First-principles data

## Cs2Rh2NiS4, (110)-oriented slab, film thickness ~8 Å, plane indexed on the ordered lattice, Te replacing the outermost S atoms
DFT-r2SCAN results
remark: doubtful
work function: 3.7 eV

## La2Zn3Ga4Sn in No. 21, Li atom occupying a Ga lattice site (LiGa) (site 2 of 3), on 1 of 12 sublattice sites
DFT-HSE06 results
substitution energy: 0.3 eV

## FeCo2Pt in P4mm, (110) surface, 3.7 Å film
HSEsol results
calculated band gap: 0.0 eV

## (001) MgS2 surface in No. 205, 15.2 Å slab
DFT-HSE06 results
electron affinity: 2.7 eV

## La2RuIr3 in No. 194
PET-OMat-S (machine-learned potential) results
lowest optical phonon at the zone centre (negative if imaginary): 57.41 cm⁻¹

## CaFeC in P4/nmm
DFT-HSE06 results
calculated band gap: 0.0 eV

## (11-20) Pt3Ag surface in No. 166, 4.1 Å slab
DFT-r2SCAN results
density of states within about 0.2 eV of the Fermi level: 1.542 states/eV per atom

## LaCrAs2 in R-3m
MACE-MPA-0 (machine-learned potential) results
bulk modulus: 70 GPa

## ZnCr2Te4 in No. 227, neutral Zn-on-Cr antisite defect (ZnCr), relative to the pure elements, supercell of 28 atoms
DFT-r2SCAN results
formation energy: 0.9 eV

## Ca2Au3InAl4 in No. 115, neutral In-on-Ca antisite defect (InCa), relative to the pure elements, supercell of 30 atoms
PET-OMat-S (machine-learned potential) results
formation energy: 2.2 eV

## Sc2AlP3 in C222
r²SCAN+rVV10 results
hole mass (harmonic mean over directions): 1.768 m_e

## NbCr2W2 in No. 8
DFT-HSE06 results
remark: doubtful: it includes the strain energy of another functional's geometry
energy of mixing from Cr3W2 and Nb3W2 in the C2/m structure: 0.986 meV/atom

## (001) alpha-CsReO4 surface in No. 141, 14.7 Å slab
DFT-r2SCAN results
mean distance to the nearest neighbour: 1.964 Å
distance between the film's outermost nuclei: 12.98 Å
shortest distance between two atoms: 1.738 Å

## InAlTe3 in Cc
PET-OMAD-S (machine-learned potential) results
formation energy: -0.3 eV/atom

## (11-20) MoRuGe surface in No. 187, 10.5 Å slab
DFT-r2SCAN results
work function: 4.6 eV

## (100) Sc5BiSe4 surface in No. 71, 7.8 Å slab
DFT-HSE06 results
remark: doubtful: it includes the strain energy of another functional's geometry
surface energy: 0.8 J/m2

## YMoN3 in Ama2
DFT-PBEsol results
bulk modulus: 136 GPa

## Sr2RhPt3Si4 in No. 115, neutral Pt self-interstitial (Pt_i), relative to the pure elements, supercell of 30 atoms
DFT-PBEsol results
formation energy: 1.8 eV

## Mo3Al2C in No. 213
DFT-r2SCAN results
lattice constant a: 6.857 Å
expt.: a = 6.863 Å (β-Mn type, polycrystal)

## PdNiSn2 in No. 164
MACE-MPA-0 (machine-learned potential) results
formation energy: -0.4 eV/atom

## Ti5PdSb2 in I4/mcm
SevenNet-l3i5 (machine-learned potential) results
lowest optical phonon at the zone centre (negative if imaginary): 39.18 cm⁻¹

## Ir3RhAl6 in No. 156
DFT-PBEsol results
density of states within about 0.4 eV of the Fermi level: 0.473 states/eV per atom

## MgAu5Cu4 in P4/mmm, (110) surface, 9.0 Å film
DFT-r2SCAN results
calculated band gap: 0.0 eV

## YMnPt6 in No. 123, Zn atom occupying a Pt lattice site (ZnPt) (next to 4 Mn and 8 Pt), on 1 of 24 sublattice sites
DFT-r2SCAN results
density of states within about 0.4 eV of the Fermi level: 0.619 states/eV per atom
spin polarisation near the Fermi level: 6.68 %
largest spin moment on one atom: 4.216 μB